Calculations on the reaction Ru(EtCp)(dmpd) → C14H19Ru* + H* (by C-H scission; Ru(EtCp)(dmpd) = (2,4-dimethylpentadienyl)(ethylcyclopentadienyl)ruthenium) at a full inhibitor layer of pyridine (bound by pyridine → pyridine*; 2.5 per nm²), less one molecule per cell, on clean ruthenium (0001) surface (1.57 nm² supercell) with r²SCAN+rVV10 (remark: an unconfirmed saddle) yield a C–H distance of the forming or breaking bond in the activated complex of 1.39 Å, a H–Ru distance of the forming or breaking bond in the activated complex of 1.70 Å and a C–Ru distance of the forming or breaking bond in the activated complex of 2.31 Å.

Calculations on the reaction MoO2(acac)2 → C10H13MoO6* + H* (by C-H scission; MoO2(acac)2 = bis(acetylacetonato)dioxomolybdenum) at a full inhibitor layer of aniline (bound by aniline → C6H6N* + ½ H2; 2.0 per nm²), less one molecule per cell, on clean tungsten (110) surface (1.48 nm² supercell) with r²SCAN+rVV10 yield a C–H distance of the forming or breaking bond in the activated complex of 1.43 Å, a H–W distance of the forming or breaking bond in the activated complex of 1.81 Å and a C–W distance of the forming or breaking bond in the activated complex of 2.38 Å.

With r²SCAN+rVV10, we obtain for the reaction Mo(PhEt)2 → C16H19Mo* + H* (by C-H scission; Mo(PhEt)2 = bis(ethylbenzene)molybdenum) at a full inhibitor layer of bis(dimethylamino)dimethylsilane (bound by SiMe2(NMe2)2 → SiC6H17N2* + ½ H2; 2.0 per nm²), less one molecule per cell, on clean molybdenum (110) surface (1.54 nm² supercell) (remark: a spectator ligand has slipped on or left its metal) a C–H distance of the forming or breaking bond in the activated complex of 1.36 Å, a H–Mo distance of the forming or breaking bond in the activated complex of 2.19 Å and a C–Mo distance of the forming or breaking bond in the activated complex of 3.53 Å.